First-principles data

Y₄Ir₂AgAuC₂ in I4/mmm was studied in GGA-PBEsol, where its bulk modulus B_0 equals 129 GPa.